crystal	symmetry	method	remark	total magnetic moment per atom [μ_B/atom]
mercury ferrite (HgFe2O4)	Fd-3m, no. 227	r2SCAN+U+rVV10	-	0.00
arsenic tritelluride (As2Te3)	C2/m, no. 12	HSE06+D3	-	0.00
RaRuO3	Pm-3m, no. 221	r²SCAN	-	0.46
lead tetraborate (PbB4O7)	Pmn2_1, no. 31	r²SCAN	-	0.00
KPd3Hg2	P6/mmm	r²SCAN	-	0.00
NaBa3TaO6	R-3c	HSE	-	0.00
Pb4Hf3TeO13	R3m, no. 160	r²SCAN	-	0.00
Sr2P2S6	P2_1/c, no. 14	r²SCAN	-	0.00
Pb2O3	P21/c	HSE	-	0.00
K2Ni12As7	P-6, no. 174	GGA-PBEsol	-	0.00
Cs12Hg11GeSb12Se36	Cm, no. 8	HSE	-	0.00
Ba8Sr8PbTi15O48	Imm2, no. 44	r2SCANh	-	0.00
BaCu6Ge2S8	Pbcm	HSE	-	0.00
In24NbV7O56	Fmm2	r²SCAN	-	0.00
white P	P-1	r2SCAN+rVV10	-	0.00
Y2Zn3	Cmcm, no. 63	r²SCAN	the magnetic order is undecided	0.08
Li2SnS3	C2/c, no. 15	r2SCAN+rVV10	-	0.00
CaCdSe2	P-4m2, no. 115	r2SCAN+rVV10	-	0.00
gallium(III) selenide (Ga2Se3)	R-3m, no. 166	r2SCAN+rVV10	-	0.00
RhZr32Te31	Cm, no. 8	r²SCAN	the magnetic order is undecided	0.01
Mo2Ge2C	P6_3/mmc, no. 194	r²SCAN	-	0.00
Dy4Se7	P-4m2, no. 115	r²SCAN	4f moments left out	0.00
diiron silicide (Fe2Si)	P-3m1, no. 164	r²SCAN	-	0.00
AlSb7(PO4)8	Cm, no. 8	rev-vdW-DF2	-	0.00